First-principles data

Ir3Rh [I4/mmm], (100) facet, 5.7 Å film / BEEF-vdW (remark: doubtful) / density of states within about 0.2 eV of the Fermi level: 1.369 states/eV per atom
Y6Ga2Al [P-62m] / r2SCAN / lattice constant a: 7.942 Å / lattice constant c: 4.436 Å
Sr8Ca [I4/mmm], (110) facet, 17.6 Å film / r2SCAN / work function: 2.56 eV
PdNiSn4 [P4/mmm], (101) facet, 7.3 Å film / HISS / calculated band gap: 0.00 eV
Zr2InGa2 [P4/mbm], neutral Zr vacancy, 30-atom cell, from the pure elements / SevenNet-l3i5 (machine-learned potential) / defect formation energy: 1.96 eV
TiMo3S7Te [P3m1], neutral O at an interstitial site, 36-atom cell / r2SCAN+rVV10 / net spin moment of the cell: 0.000 μB / largest spin moment on one atom: 0.000 μB
Ca3Mg4Ge4 [C2/m] / PBEsol / density of states within about 0.4 eV of the Fermi level: 0.181 states/eV per atom
ordered Zr0.5Ti0.5Sb [P2_1], (100) facet, 11.0 Å film / r2SCAN / density of states within about 0.2 eV of the Fermi level: 0.593 states/eV per atom
V8AlGe2 [C2/m], (001) facet, 16.8 Å film / r2SCAN+D3(BJ)-ATM (remark: doubtful: a missing or small moment may come from starting with too little spin, or none) / work function: 3.68 eV
Sc2ZrIn, (100) film, about 13 Å thick ({110} on the underlying tetragonal axes), with Li for the outermost Sc / PBEsol / work function: 3.30 eV
ordered AlAs0.5Sb0.5 [P3m1], neutral As vacancy (site 1 of 2), 32-atom cell / r2SCAN (remark: doubtful: the moment doesn't fit the electron count, so bands are partly filled on this k-mesh) / net spin moment of the cell: 0.778 μB / largest spin moment on one atom: 0.083 μB
ZrTi3V2C6 [C2/m] / PBEsol / bulk modulus: 274 GPa
TaNb2VN4 [Pmm2], Hf substituting for Ta, 1 in 4 / r2SCAN / lattice constant a: 2.920 Å / lattice constant b: 5.650 Å / lattice constant c: 5.032 Å / mean distance from the doped site to its 6 nearest neighbours: 2.210 Å / change in volume per atom: 0.553 %
MgHf4N5, (001) thin film, about 9 Å thick ({100} on the underlying cubic axes), with Zn for the outermost Mg / HSE06 (remark: doubtful) / work function: 1.60 eV
MgPbSnSe3 [P3m1], (11-20) facet, 8.3 Å film / HSEsol (remark: doubtful: it includes the strain energy of another functional's geometry) / surface energy: 0.31 J/m2
Tl4C2SeS5 [C2] / HSE06 / calculated band gap: 2.48 eV
Li2Cu2TeO6 [C2/m], neutral Xe interstitial, 33-atom cell / HSE06 / calculated widest gap near the Fermi level: 2.507 eV / calculated gap between filled and empty levels: 2.507 eV / net spin moment of the cell: 0.000 μB / largest spin moment on one atom: 0.728 μB
MgVGe [P4/nmm] / MACE-MPA-0 (machine-learned potential) / elastic constant C44: 36.41 GPa / Poisson's ratio (Hill average): 0.331 / longitudinal speed of sound in a polycrystal: 4.855 km/s / transverse speed of sound in a polycrystal: 2.439 km/s / elastic Debye temperature: 317.7 K
Ba6Ni5O15 [R32], Ag-for-Ni substitution (site 2 of 3), 1 in 5 / HSE06 (remark: doubtful) / calculated widest gap near the Fermi level: 1.780 eV
TiV5, (110) thin film, about 14 Å thick ({211} on the underlying cubic axes), with Cr for the outermost V / PBEsol / work function: 4.38 eV
IrBiS [Pca2_1] / SevenNet-l3i5+D3(BJ) (machine-learned potential) / shear modulus (Hill average): 49.19 GPa / Young's modulus (Hill average): 131.4 GPa / Poisson's ratio (Hill average): 0.335 / longitudinal speed of sound in a polycrystal: 3.995 km/s / transverse speed of sound in a polycrystal: 1.989 km/s / elastic Debye temperature: 247.8 K
CaScIn6 [P4/mmm], neutral Ca interstitial, 32-atom cell, from the pure elements / optB88-vdW (remark: doubtful: it includes the strain energy of another functional's geometry) / defect formation energy: 2.42 eV
AgBi2S3F [P21/m], (010) surface, 7.9 Å film / HSEsol+SOC / ionization energy: 5.83 eV
Be2Zn3SSe4 [I-4m2], (100) surface, 7.6 Å film / PBEsol / surface energy: 0.44 J/m2